- CuInSTe (I212121): MACE-MPA-0+D3(BJ) (machine-learned potential) Voigt–Reuss–Hill shear modulus 16.99 GPa, isotropic Young's modulus in the Voigt–Reuss–Hill (VRH) scheme 46.34 GPa, Poisson's ratio (Voigt–Reuss–Hill average) 0.364, v<sub>L</sub> (polycrystal) 3.784 km s⁻¹, isotropic aggregate V<sub>S</sub> 1.750 km s⁻¹, Debye temperature Θ<sub>D</sub> from the average sound velocity 199.9 K